crystal, system, theory, result
bare NiAl(110), "ordered monolayer of the alcohol C12H26O (R-OH → RO* + ½ H2, R = dodecyl), 3.46 molecules per nm², 2 per cell", rev-vdW-DF2, number of gauche defects in the tails 0 per cell; number of adsorbate–surface bonds averaged over the molecules 2.5 per molecule; mean d(O_mol–Al_surf) 1.95 Å; adsorbate–substrate bond distance r(O–Ni) 2.25 Å
bare Ir(111), "ordered monolayer of the phosphonic acid C6H6F9O3P (R-PO(OH)2 → RPO3H* + ½ H2, R = 1H,1H,2H,2H-perfluorohexyl), 3.14 molecules per nm², 2 per cell", rev-vdW-DF2, number of gauche defects in the tails 0 per cell; number of adsorbate–surface bonds averaged over the molecules 2 per molecule; mean d(O_mol–Ir_surf) 2.16 Å